Simulation summary

With B2GP-PLYP-D3(BJ)//ωB97X-D3(BJ), we obtain for the gas-phase ion-pair formation e⁻ + HfCp(OH)2 → Hf(OH)2⁺ + Cp⁻ + e⁻ (remark: not checked against measurements) a thermochemical threshold energy at 0 K of 9.04 eV.